Calculated properties

| compound | system | functional | remark | result |
|---|---|---|---|---|
| thermal ALD of TaN on N-terminated ε-TaN(10-11) from Ta(CH3)3Cl2, then NH3 | doses: 10 Pa for 2 s then 100 Pa for 10 s, with 5 s purges | a mean-field microkinetic model on RPBE//rev-vdW-DF2 (worse than guessing on published processes) | this model missed its lab check; the model lacks some of a nitride's states, so a lack of growth may be false; growth from the precursor alone may be false; the model has no sink for the precursor's carbon, so any that stays limits growth; no growth of TaN, with solid C favoured; that may be false, as this functional puts deposition too far uphill; not yet steady | net N gain per ALD cycle at a substrate temperature of 200 °C 0.00 atoms/nm²; net Ta gain per ALD cycle at a substrate temperature of 200 °C 0.00 atoms/nm² |
| thermal ALD of TiN on N/Ti-terminated TiN(100) from Ti(CH3)2Cp2, then NH3 | doses: 10 Pa for 2 s then 100 Pa for 10 s, with 5 s purges | a mean-field microkinetic model on rev-vdW-DF2 (worse than guessing on published processes) | this model missed its lab check; the model lacks some of a nitride's states, so a lack of growth may be false; the model has no sink for the precursor's carbon, so any that stays limits growth; no growth of TiN; that may be false, as this functional puts deposition too far uphill | net N gain per ALD cycle at a substrate temperature of 100 °C 0.00 atoms/nm²; net Ti gain per ALD cycle at a substrate temperature of 100 °C 0.00 atoms/nm² |